formula	space group	case	functional	remark	result
TiTaCN	R3m, #160	Bi at the Ti position, substituted fraction x = 1/13	r2SCAN+D3(BJ)	-	substitution energy E_sub 9.00 eV
W2Cr5	C2/m, #12	-	r2SCAN meta-GGA	-	ΔH_f 0.29 eV atom⁻¹
KAg2AsO4	I-42m	-	r2SCAN+D4	-	ΔH_f -1.17 eV atom⁻¹
PbSnNF	Pmm2, #25	-	rev-vdW-DF2	-	density of states within about 0.2 eV of the Fermi energy 0.211 states/eV per atom; mean carrier speed at the Fermi energy 4.200 10⁵ m/s
Pb3ZrTiSnO9	Pm, #6	-	HSE06 hybrid DFT	doubtful: it includes the strain energy of another functional's geometry	mixing energy relative to Pb3ZrTi2O9 and Pb3ZrSn2O9 in the Pm structure 1.091 meV atom⁻¹
NbWSe4	Pmmn, #59	ultrathin sheet, number of layers: 1	DFT-LDA	doubtful: it includes the strain energy of another functional's geometry	ΔH_f -0.68 eV atom⁻¹
AuCuFe2Bi2	-	(001) surface slab, thickness ≈ 8 Å	DFT (PBE)	-	density of states within about 0.2 eV of the Fermi energy 1.064 states/eV per atom; spin polarization near the Fermi level -65.32 %; largest local magnetic moment (spin contribution) 2.770 μB
NbMo5	Cmmm, #65	(010) slab, 8.9 Å slab	DFT (PBE)	-	WF 4.63 eV
Cd3STe2	I-4m2, #119	(100) slab, 4.5 Å slab	DFT (PBE)	-	ionization energy 5.33 eV
Ti2GaAl	P4/mmm, #123	(110) slab, 6.0 Å slab	DFT (PBE)	-	WF 4.05 eV
MgCoO2	Pmn21, #31	(100) slab, 6.6 Å slab	DFT (PBE)	not the ground state	avg. NN distance r_NN 1.895 angstrom; film thickness (nucleus to nucleus) 4.862 angstrom; shortest interatomic distance 1.829 angstrom
Mo2S3Se	C2/m, #12	ultrathin sheet, 2-layer slab	optB88-vdW	-	ionization energy 5.22 eV
δ′-Ti2N	-	(001) slab, 8.9 Å slab	PET-OMAD-S (machine-learned potential)	-	specific surface energy 1.90 J/m2
ZrGeSi4N8	F-43m, #216	-	DFT (PBE)	-	⟨ε_∞⟩ 6.554; directionally averaged long-wavelength refractive index 2.560; Δn (n_e − n_o) 0.000
BaPbTi2O6	I4mm, #107	-	DFT (PBE)	-	mixing energy relative to BaTiO3 and PbTiO3 in the P4mm structure 1.339 meV atom⁻¹
Zr2CN	R-3m, #166	B at the C position, substituted fraction x = 1/7	DFT (PBEsol)	-	density of states within about 0.4 eV of the Fermi energy 0.253 states/eV per atom